Calculated properties

| Formula | Symmetry | Method | Theoretical electronic band gap [eV] |
|---|---|---|---|
| lithium telluride (Li2Te) | Pnma, no. 62 | HSE06 | 3.11 |
| V2BaSi4O12 | C2/m, no. 12 | r2SCAN+U | 1.15 |
| intermetallic Cs2Pt | P6_3/mmc, no. 194 | HSE06+D3 | 1.86 |
| Mg2CdV2O8 | Cmce | HSE06 | 4.62 |